DFT-r2SCAN predicts that the tetragonal CuMn2O4(001) surface in I41/amd, No. 141 (terminated by half a layer of Cu, with 2 O beneath) has a mean in-plane tensile surface stress of 3.2 N/m.
DFT-r2SCAN gives the tetragonal YbGa2Al2(101) surface in I4/mmm, No. 139 (terminated by half a layer of Yb, with Al beneath) a mean in-plane tensile surface stress of 0.5 N/m.
DFT-r2SCAN gives the (001) surface of rorisite (CaClF) (Cl-terminated, with Ca beneath) a mean in-plane tensile surface stress of 1.3 N/m.
r2SCAN+rVV10 predicts that the monoclinic C11H16NO5P(001) surface in P21, No. 4 (H-terminated, with H and 2 C beneath) has a mean in-plane tensile surface stress of 0.0 N/m.
DFT-r2SCAN predicts that the (100) surface of Mn2Ga2Ge in C2/m (ending in half a plane of Ge over MnGa) has a mean in-plane tensile surface stress of -0.5 N/m.
DFT-r2SCAN predicts that the tetragonal Rh3P2(100) surface in P-4m2, No. 115 (terminated by half a layer of RhP, with Rh2P beneath) has a mean in-plane tensile surface stress of 0.6 N/m.
DFT-r2SCAN predicts that the monoclinic TaW8Mo3(20-1) surface in C2/m, No. 12 (terminated by half a layer of Ta, with Mo beneath) has a mean in-plane tensile surface stress of 2.8 N/m.
r2SCAN+rVV10 gives the monoclinic La4GeBiTe2(001) surface in P2/m, No. 10 (terminated by half a layer of BiTe, with 2 La beneath) a mean in-plane tensile surface stress of 0.2 N/m.
r2SCAN+rVV10 gives the hexagonal Ba5Sb3(10-11) surface in P63/mcm, No. 193 (terminated by half a layer of Ba, with Sb, Ba, BaSb, Ba, Sb, 2 Ba and Sb beneath) a mean in-plane tensile surface stress of 0.1 N/m.
DFT-r2SCAN predicts that the tetragonal Ca5Pd2In(001) surface in I4/mcm, No. 140 (terminated by half a layer of In, with 2 Ca beneath) has a mean in-plane tensile surface stress of 0.0 N/m.
DFT-r2SCAN gives the triclinic Ag2W2O7(010) surface in P-1, No. 2 (terminated by half a layer of O, with O beneath) a mean in-plane tensile surface stress of 1.0 N/m.
r2SCAN+rVV10 gives the rhombohedral RbGdS2(10-14) surface in R-3m, No. 166 (S-terminated, with RbGd beneath) a mean in-plane tensile surface stress of 0.5 N/m.
DFT-r2SCAN predicts that the cubic Pb2MgWO6(100) surface (terminated by half a layer of Pb2O2, with MgWO4 beneath) has a mean in-plane tensile surface stress of 1.7 N/m.
DFT-r2SCAN predicts that the tetragonal SrCo2Ge2(101) surface in I4/mmm, No. 139 (terminated by half a layer of Sr, with Co beneath) has a mean in-plane tensile surface stress of 0.5 N/m.
DFT-r2SCAN predicts that the cubic NdIrSi(110) surface in P213, No. 198 (terminated by half a layer of Nd, with NdIrSi beneath) has a mean in-plane tensile surface stress of 1.1 N/m.
DFT-r2SCAN predicts that the tetragonal Ba2Mn3Sb2O2(101) surface in I4/mmm, No. 139 (terminated by half a layer of MnO, with Sb beneath) has a mean in-plane tensile surface stress of 0.3 N/m.